DFT (r2SCAN) gives Ag₂FeSnSe₂S₂ (Pc) (remark: not the ground state; doubtful: it includes the strain energy of another functional's geometry) a formation energy per atom of -0.3 eV per atom.
DFT (r2SCAN) predicts that Li12As2BiP (Imm2) has a formation energy per atom of -0.8 eV per atom.